| Compound | System | Functional | Remark | Shortest bond length C-H [Å] | Longest bond length C-H [Å] | Bond length C-W [Å] | Height above the adsorbate-free surface's top heavy atom [Å] |
|---|---|---|---|---|---|---|---|
| hydroxylated α-cristobalite SiO2(101) (single silanols, 4.9 OH/nm²) | C atom (in CH3F4W; bonded to 3 H and W) of the adsorbed product of the step O-WF5* + AlMe3 → O-WMeF4* + AlMe2F (earlier: WF6 binds at O-H and loses F as HF), 0.61 nm⁻² coverage | r2SCAN+rVV10 | the product may have lower forms | 1.09 | 1.10 | 2.11 | 2.5 |